First-principles data

NiSi (Pnma, No. 62), Pt_Ni–O_Ni pair (with O off-center), MnP-type structure, 96-site supercell, pair separation 3.42 Å, ideal site separation 3.34 Å, 1 shared host neighbour(s), O coordinated by 3 Si by r2SCAN → minimum O-Si distance 1.74 Å, displacement of O from the ideal lattice site 1.13 Å